amorphous InGaZnO4 (cooled at 270 K/ps), In atom (bonded to 5 O; 2.57 Å from the defect) at an O vacancy (charge +2; the missing O was bonded to 2 In and 1 Zn; nearest metals Zn at 2.0 Å, In at 2.5 Å, In at 2.6 Å, Zn at 2.8 Å and Zn at 3.0 Å) by r²SCAN (remark: not checked against measurements; a learned potential made the glass; includes a lasting rearrangement of the glass; without the cell's charged background, about 0.2 eV higher per unit of positive charge; with the core hole its sign may differ) -> initial-state In 1s binding-energy shift (relative to its element's mean in the defect-free film) -0.11 eV, initial-state In 1s binding-energy shift (relative to the same atom without the defect) 0.20 eV